Simulation summary

Crystal & Symmetry & Case & Functional & Remark & Result \\
\hline
Li4HF3 & Pm-3m & - & B3PW91 & - & calculated largest eigenvalue gap in the neighborhood of the Fermi level 9.010 eV; calculated gap between the highest occupied and lowest unoccupied levels 9.010 eV \\
ZrNbO4F & P2221 & N substituting for O (next to 1 Nb), 1 in 16 & HSE06 & doubtful & calculated largest eigenvalue gap in the neighborhood of the Fermi level 2.201 eV \\
Pb7STe6 & #12 & - & PBEsol & - & calculated largest eigenvalue gap in the neighborhood of the Fermi level 0.520 eV; calculated gap between the highest occupied and lowest unoccupied levels 0.520 eV \\
HfSSe & #156 & - & r2SCAN+D3(BJ) & - & calculated largest eigenvalue gap in the neighborhood of the Fermi level 0.655 eV; calculated gap between the highest occupied and lowest unoccupied levels 0.655 eV \\